GAM run on TiMnCoGe (F-43m) finished: longitudinal wave velocity of the polycrystalline aggregate = 7.025 km/s, speed of sound (shear waves, polycrystal) = 4.233 km/s, Debye temperature Θ_D from the average sound velocity = 607.9 K
SevenNet-0 (machine-learned potential) run on Cu2HgPbS4 (I-42m) (remark: without LO-TO splitting) finished: highest optical phonon frequency at Γ = 259 cm⁻¹
HSE12 run on Pd2Au (I4/mmm) finished: calculated band gap = 0.00 eV
B1WC run on Cu2SrO2 (I41/amd, tetragonal) finished: calculated lowest direct band-gap energy E_dir = 3.093 eV; vs lab value: band gap = 3.3 eV (298 K)